Computed values

Crystal  Space group  System  Functional  Result
AgAl3Co  P3m1  substitutional Ga on the Al site (8-fold site), 1 in 18  GAM  energy of substitution -0.50 eV
Pt2AgZn2  P4/mbm  -  r²SCAN  atomic volume 15.5 Å³/atom